{"compound": "Mg2YSc3Pd6", "space_group": "I4mm", "method": "MACE-MPA-0 (machine-learned potential)", "V/N [Å³ per atom]": 18.2}
{"compound": "Se₂F", "space_group": "P1, no. 1", "system": "Cl on the Se site (Cl(Se)) (site 4 of 4), 12.5% Cl", "method": "r²SCAN+D3(BJ)", "mean dopant-site bond length (CN = 2) [Å]": 2.777, "volume change per atom [%]": 1.532}
{"compound": "Al₂B₄As₃PSb₂", "space_group": "Cm, no. 8", "method": "PBEsol", "V/N [Å³ per atom]": 17.7}
{"compound": "GaSb(10-11)", "space_group": "R-3m, no. 166", "system": "11.1 Å film", "method": "PBEsol+D3(BJ)", "near-Fermi-level density of states (DOS, window half-width ≈ 0.2 eV) [states/eV per atom]": 0.448}
{"compound": "PdAg₄Sn(0 1 0)", "space_group": "C2/m, no. 12", "system": "4.3 Å film", "method": "HSE12s", "remark": "doubtful", "near-Fermi-level density of states (DOS, window half-width ≈ 0.2 eV) [states/eV per atom]": 0.160}
{"compound": "Cu₂CdSiSe₄", "space_group": "Pmn2₁, no. 31", "system": "As on the Cu site (As(Cu)), 1 in 8", "method": "HSE06", "remark": "doubtful: the result may have an error that comes from the set-up or the analysis", "mean dopant-site bond length (CN = 4) [Å]": 2.578}
{"compound": "Zr2N2Te", "space_group": "P63/mmc", "system": "(11-20) surface, 5.5 Å film", "method": "HISS", "VBM depth below vacuum [eV]": 6.33}
{"compound": "LuSbO₄", "space_group": "P4/nbm, no. 125", "method": "DD-PBE0", "theoretical E_gap [eV]": 4.14}
{"compound": "Sn₄Cd₃HgSe₈", "space_group": "R3m, no. 160", "method": "HSE06+D3", "SnHgSe₂–SnCdSe₂ mixing energy (R3m endmembers as reference) [meV per atom]": 0.657}
{"compound": "Sc₆As₅Se", "space_group": "C2/m, no. 12", "method": "LDA", "near-Fermi-level density of states (DOS, window half-width ≈ 0.4 eV) [states/eV per atom]": 0.222}
{"compound": "B19 VPt(0 0 1)", "space_group": "Pmma, no. 51", "system": "9.5 Å film", "method": "PBEsol", "E_vac − EF [eV]": 5.19}
{"compound": "Cd₇Se₆Te", "space_group": "R3m, no. 160", "method": "optB86b-vdW", "theoretical occupied-unoccupied gap [eV]": 0.000}
{"compound": "WMo3Se6Te2", "space_group": "Cm", "system": "As substituting for Se (site 1 of 3), 1 in 12", "method": "rVV10", "substitutional energy [eV]": 1.25}
{"compound": "HfZrTiS₂Se₄", "space_group": "P-1, no. 2", "method": "HSE06+D3(BJ)", "remark": "doubtful: it includes the strain energy of another functional's geometry", "Hf₂TiS₂Se₄–Zr₂TiS₂Se₄ mixing energy (C2/m endmembers as reference) [meV per atom]": 0.174}
{"compound": "Ba₂AuGa₃Ge₄", "space_group": "P-4m2, no. 115", "system": "neutral antisite Au on the Ga sublattice (Au(Ga)) (5-fold site), 40-atom cell", "method": "SCAN+rVV10", "near-Fermi-level density of states (DOS, window half-width ≈ 0.4 eV) [states/eV per atom]": 0.320}
{"compound": "chalcopyrite CdSnAs₂", "system": "Mo on the Cd site (Mo(Cd)), 1 in 8", "method": "LDA", "remark": "doubtful: it includes the strain energy of another functional's geometry", "substitutional energy [eV]": 2.19}